Formula; Case; Functional; Remark; Result
α-cristobalite SiO2(101) with a single-silanol surface concentration of 4.9 × 10¹⁴ cm⁻²; "reaction O-AlEt2* + NH2 → O-AlEt(CH2CH2)* + NH3 (hydrogen abstraction by a radical; following O-H* + AlEt3 → O-AlEt2* + C2H6; the grafted Al is bonded to one O and one OH of the surface), simulation box cross-sectional area: 1.63 nm2"; r2SCAN+rVV10; "not checked against measurements; depends by tenths of an eV on whether the radical is hydrogen-bonded; depends on whether the radical takes a hydrogen bond"; "energy barrier relative to the adsorbed reactants 0.22 eV; energy of the transition state with respect to the infinitely separated reactants -0.37 eV; backward activation energy from the adsorbed product complex 0.94 eV; overall energy barrier including desorption (largest rise from any state to a subsequent one) 0.75 eV"
Si(100)-(2×1) slab fully H-capped at the dimers, one H per dimer atom; "etch step (*Si)2Si(OH)2 + H2O(g) + NH3(g) → (*Si)Si(OH)3 + *SiH + NH3(g) (H2O breaking the Si-Si back bond, with NH3 as the proton's relay; once the site has reacted with 1 H2O), periodic surface cell, 1.18 nm² in area"; HSE06-D3(BJ)//r2SCAN+rVV10 with a ωB97M-V cluster correction; "r2SCAN+rVV10 missed its lab check on barriers; a higher saddle may lie on the way; the saddle covers only part of the step"; "activation barrier relative to the adsorbed state 1.07 eV; ETS relative to the separated reactants 0.10 eV; backward barrier from the adsorbed product state 1.47 eV"